Computed values

## wurtzite-structure AlN containing 25 at.% magnesium and 12.5 at.% vanadium relative to total cations, fully relaxed, single Al30Mg12V6N48 SQS
DFT (LDA) results
remark: the same calculation in r2SCAN+rVV10 missed its lab check; the gap is narrow, which makes responses unsure
ε∞ perpendicular to c: 5.88
high-frequency dielectric constant parallel to the c axis: 6.79

## wurtzite Zn0.67Mg0.33O with Ca on 8.33% of the cation sites, stress-free, one quasi-random Zn28Mg16Ca4O48 cell
hybrid DFT (HSE06) results
remark: the same calculation in r2SCAN+rVV10 missed its lab check
ε∞ perpendicular to c: 3.29
high-frequency dielectric constant parallel to the c axis: 3.33

## wurtzite-structure AlN containing 4.17 at.% magnesium and 2.08 at.% vanadium relative to total cations, fully relaxed, single Al45Mg2VN48 SQS
DFT (r2SCAN) results
remark: the same calculation in r2SCAN+rVV10 missed its lab check
ε∞ perpendicular to c: 4.36
high-frequency dielectric constant parallel to the c axis: 4.60

## wurtzite GaN with Be on 4.17% of the cation sites and Ti on 4.17% of the cation sites, stress-free, one quasi-random Ga44Be2Ti2N48 cell
DFT (LDA) results
remark: the same calculation in r2SCAN+rVV10 missed its lab check
ε∞ perpendicular to c: 5.79
high-frequency dielectric constant parallel to the c axis: 6.00

## Er-substituted wurtzite AlN (8.33% cation-site substitution), fully relaxed, single Al44Er4N48 SQS
hybrid DFT (HSE06) results
remark: the same calculation in r2SCAN+rVV10 missed its lab check
ε∞ perpendicular to c: 4.35
high-frequency dielectric constant parallel to the c axis: 4.52

## wurtzite-structure AlN containing 12.5 at.% beryllium and 12.5 at.% zirconium relative to total cations, fully relaxed, single Al36Be6Zr6N48 SQS
hybrid DFT (HSE06) results
remark: the same calculation in r2SCAN+rVV10 missed its lab check
ε∞ perpendicular to c: 4.67
high-frequency dielectric constant parallel to the c axis: 4.87

## wurtzite-structure GaN containing 8.33 at.% calcium and 8.33 at.% zirconium relative to total cations, (0001) film, biaxial strain ε = -2%, one quasi-random cation arrangement in a Ga40Ca4Zr4N48 cell
DFT (PBEsol) results
remark: the same calculation in r2SCAN+rVV10 missed its lab check
ε∞ perpendicular to c: 6.15
high-frequency dielectric constant parallel to the c axis: 6.46

## In-substituted wurtzite GaN (16.7% cation-site substitution), (0001) film, biaxial strain ε = -3%, one quasi-random cation arrangement in a Ga40In8N48 cell
r2SCAN+rVV10 results
remark: this method missed its lab check
ε∞ perpendicular to c: 5.51
high-frequency dielectric constant parallel to the c axis: 5.95

## wurtzite AlN with Cr on 8.33% of the cation sites, stress-free, one quasi-random Al44Cr4N48 cell
hybrid DFT (HSE06) results
remark: the same calculation in r2SCAN+rVV10 missed its lab check
ε∞ perpendicular to c: 4.44
high-frequency dielectric constant parallel to the c axis: 4.69

## wurtzite AlN with B on 25% of the cation sites, with the dopants confined to every second basal plane, stress-free, Al36B12N48 cell
hybrid DFT (HSE06) results
remark: the same calculation in r2SCAN+rVV10 missed its lab check
ε∞ perpendicular to c: 4.33
high-frequency dielectric constant parallel to the c axis: 4.42

## Lu-substituted wurtzite GaN (33.3% cation-site substitution), (0001) film, biaxial strain ε = +3%, one quasi-random cation arrangement in a Ga32Lu16N48 cell
DFT (r2SCAN) results
remark: the same calculation in r2SCAN+rVV10 missed its lab check
ε∞ perpendicular to c: 5.95
high-frequency dielectric constant parallel to the c axis: 6.05

## wurtzite-structure GaN containing 8.33 at.% calcium and 8.33 at.% titanium relative to total cations, (0001) film, biaxial strain ε = +2%, one quasi-random cation arrangement in a Ga40Ca4Ti4N48 cell
r2SCAN+rVV10 results
remark: this method missed its lab check
ε∞ perpendicular to c: 5.92
high-frequency dielectric constant parallel to the c axis: 6.04

## wurtzite-structure GaN containing 12.5 at.% lithium and 12.5 at.% tantalum relative to total cations, fully relaxed, single Ga36Li6Ta6N48 SQS
DFT (r2SCAN) results
remark: the same calculation in r2SCAN+rVV10 missed its lab check
ε∞ perpendicular to c: 5.93
high-frequency dielectric constant parallel to the c axis: 6.31

## wurtzite AlN with B on 16.7% of the cation sites, with the dopants filling whole columns along c, stress-free, Al40B8N48 cell
hybrid DFT (HSE06) results
remark: the same calculation in r2SCAN+rVV10 missed its lab check
ε∞ perpendicular to c: 4.25
high-frequency dielectric constant parallel to the c axis: 4.42

## wurtzite GaN with Mg on 8.33% of the cation sites and Zr on 8.33% of the cation sites, (0001) film at -2% biaxial strain, one quasi-random Ga40Mg4Zr4N48 cell
r2SCAN+rVV10 results
remark: this method missed its lab check
ε∞ perpendicular to c: 5.50
high-frequency dielectric constant parallel to the c axis: 5.79

## wurtzite-structure GaN containing 8.33 at.% zinc and 8.33 at.% germanium relative to total cations, fully relaxed, single Ga40Zn4Ge4N48 SQS
hybrid DFT (HSE06) results
remark: the same calculation in r2SCAN+rVV10 missed its lab check
ε∞ perpendicular to c: 5.15
high-frequency dielectric constant parallel to the c axis: 5.31

## wurtzite AlN with Si on 6.25% of the cation sites and compensating vacancies on 2.08% of the cation sites, (0001) film at +1% biaxial strain, one quasi-random Al44Si3N48 cell
DFT (PBEsol) results
remark: the same calculation in r2SCAN+rVV10 missed its lab check
ε∞ perpendicular to c: 4.59
high-frequency dielectric constant parallel to the c axis: 4.79

## wurtzite-structure AlN containing 12.5 at.% zinc and 12.5 at.% tin relative to total cations, fully relaxed, single Al36Zn6Sn6N48 SQS
DFT (LDA) results
remark: the same calculation in r2SCAN+rVV10 missed its lab check
ε∞ perpendicular to c: 5.12
high-frequency dielectric constant parallel to the c axis: 5.44

## La-substituted wurtzite Al0.75Sc0.25N (8.33% cation-site substitution), (0001) film, biaxial strain ε = +2%, one quasi-random cation arrangement in an Al32Sc12La4N48 cell
DFT (r2SCAN) results
remark: the same calculation in r2SCAN+rVV10 missed its lab check
ε∞ perpendicular to c: 5.28
high-frequency dielectric constant parallel to the c axis: 5.43

## wurtzite Al0.67Sc0.33N with Y on 8.33% of the cation sites, (0001) film at -3% biaxial strain, one quasi-random Al28Sc16Y4N48 cell
DFT (PBEsol) results
remark: the same calculation in r2SCAN+rVV10 missed its lab check
ε∞ perpendicular to c: 5.69
high-frequency dielectric constant parallel to the c axis: 5.85

## wurtzite-structure AlN containing 8.33 at.% boron and 8.33 at.% gadolinium relative to total cations, fully relaxed, single Al40B4Gd4N48 SQS
r2SCAN+rVV10 results
remark: this method missed its lab check
ε∞ perpendicular to c: 4.66
high-frequency dielectric constant parallel to the c axis: 4.75

## Ga-substituted wurtzite AlN (50% cation-site substitution), fully relaxed, single Al24Ga24N48 SQS
DFT (PBEsol) results
remark: the same calculation in r2SCAN+rVV10 missed its lab check
ε∞ perpendicular to c: 5.12
high-frequency dielectric constant parallel to the c axis: 5.32

## wurtzite Al0.75Sc0.25N with Ca on 2.08% of the cation sites and O on 2.08% of the anion sites, stress-free, one quasi-random Al35Sc12CaN47O cell
hybrid DFT (HSE06) results
remark: the same calculation in r2SCAN+rVV10 missed its lab check
ε∞ perpendicular to c: 4.60
high-frequency dielectric constant parallel to the c axis: 4.77

## wurtzite-structure ZnO with 4.17% cation-site occupancy by germanium and 4.17% charge-compensating metal-site vacancies, fully relaxed, single Zn44Ge2O48 SQS
DFT (r2SCAN) results
remark: the same calculation in r2SCAN+rVV10 missed its lab check
ε∞ perpendicular to c: 4.21
high-frequency dielectric constant parallel to the c axis: 4.27

## wurtzite-structure Al0.75Sc0.25N containing 8.33 at.% calcium and 8.33 at.% hafnium relative to total cations, fully relaxed, single Al28Sc12Hf4Ca4N48 SQS
DFT (PBEsol) results
remark: the same calculation in r2SCAN+rVV10 missed its lab check
ε∞ perpendicular to c: 5.60
high-frequency dielectric constant parallel to the c axis: 5.94

## wurtzite GaN with Ca on 16.7% of the cation sites and Ti on 16.7% of the cation sites, (0001) film at -2% biaxial strain, one quasi-random Ga32Ca8Ti8N48 cell
r2SCAN+rVV10 results
remark: this method missed its lab check
ε∞ perpendicular to c: 5.96
high-frequency dielectric constant parallel to the c axis: 6.19

## wurtzite-structure AlN containing 16.7 at.% magnesium and 8.33 at.% tantalum relative to total cations, (0001) film, biaxial strain ε = -3%, one quasi-random cation arrangement in an Al36Mg8Ta4N48 cell
DFT (LDA) results
remark: the same calculation in r2SCAN+rVV10 missed its lab check
ε∞ perpendicular to c: 4.90
high-frequency dielectric constant parallel to the c axis: 5.20

## wurtzite-structure GaN containing 16.7 at.% zinc and 16.7 at.% tin relative to total cations, fully relaxed, single Ga32Zn8Sn8N48 SQS
r2SCAN+rVV10 results
remark: this method missed its lab check
ε∞ perpendicular to c: 6.24
high-frequency dielectric constant parallel to the c axis: 6.45

## wurtzite-structure AlN containing 16.7 at.% calcium and 16.7 at.% silicon relative to total cations, (0001) film, biaxial strain ε = -2%, one quasi-random cation arrangement in an Al32Ca8Si8N48 cell
DFT (PBEsol) results
remark: the same calculation in r2SCAN+rVV10 missed its lab check
ε∞ perpendicular to c: 4.87
high-frequency dielectric constant parallel to the c axis: 5.06

## wurtzite AlN with Sc on 33.3% of the cation sites, with the dopants filling whole columns along c, stress-free, Al32Sc16N48 cell
r2SCAN+rVV10 results
remark: this method missed its lab check
ε∞ perpendicular to c: 4.99
high-frequency dielectric constant parallel to the c axis: 5.17

## wurtzite-structure AlN containing 4.17 at.% calcium and 4.17 at.% germanium relative to total cations, fully relaxed, single Al44Ca2Ge2N48 SQS
r2SCAN+rVV10 results
remark: this method missed its lab check
ε∞ perpendicular to c: 4.31
high-frequency dielectric constant parallel to the c axis: 4.48

## La-substituted wurtzite GaN (8.33% cation-site substitution), (0001) film, biaxial strain ε = +2%, one quasi-random cation arrangement in a Ga44La4N48 cell
DFT (PBEsol) results
remark: the same calculation in r2SCAN+rVV10 missed its lab check
ε∞ perpendicular to c: 6.55
high-frequency dielectric constant parallel to the c axis: 6.56